First-principles data

- NaSc5Ir4Ag2 (P4/mmm): r2SCAN formation energy -0.8 eV per atom
- rhombohedral sodium bismuth niobium oxide Na7Bi2Nb5O21 (#148): r2SCAN bulk modulus 81 GPa